Simulation summary

[PBEsol] CdSO4 [Cmcm]: static dielectric constant ε_0 = 10
[PBE] ordered Na0.25Li0.75H [Pmmm, No. 47], biaxially strained by -0.75% in the (100) plane: static dielectric constant ε_0 = 38
[PBE] ScBiAl2O6 [R3, No. 146], +1.6% [0001] uniaxial strain: static dielectric constant ε_0 = 28
[r2SCAN+D3(BJ)-ATM] thorianite (ThO2), biaxially strained by +2% in the (001) plane: static dielectric constant ε_0 = 23 [expt.: unstrained ThO2 (Fm-3m): static permittivity = 18.6 (bulk material)]
[PBEsol] GaAl2PAs2 [P3m1], +1% uniaxial strain along [0001] (remark: doubtful): static dielectric constant ε_0 = 12
[PBEsol] zircon-type ScPO4 [I41/amd], -0.5% biaxial strain in the (001) plane: static dielectric constant ε_0 = 11
[PBE+D3(BJ)] ordered W0.5Mo0.5Te2 [P-6m2, No. 187] (remark: doubtful): static dielectric constant ε_0 = 19
[r2SCAN] Cs2GeF6 [Fm-3m, No. 225]: static dielectric constant ε_0 = 5
[PBEsol] ZrGeO4 [P4/nbm, No. 125]: static dielectric constant ε_0 = 21
[PBEsol] InYO3 [P3m1, No. 156]: static dielectric constant ε_0 = 24 [expt.: InYO3 (hexagonal, P63cm): static permittivity = 10 (298 K, impedance analysis)]
[PBE] rutile ZnF2, +3% [001] uniaxial strain: static dielectric constant ε_0 = 9
[PBEsol] SrTiO3 [P4mm, No. 99], at 10 GPa (remark: doubtful): static dielectric constant ε_0 = 193 [expt.: SrTiO3 (Pm-3m) at ambient pressure: static permittivity = 300 (microwave)]
[PBEsol] ordered Ga0.5Al0.5N [P3m1, No. 156], biaxially strained by -1% in the (11-20) plane: static dielectric constant ε_0 = 9
[PBEsol] ZnSiO3 [R32, No. 155]: static dielectric constant ε_0 = 17
[PBE+D3(BJ)] AlPS4 [P222]: static dielectric constant ε_0 = 5
[PBEsol] ordered Na0.5Li0.5NbO3 [R3, No. 146], at 3 GPa: static dielectric constant ε_0 = 40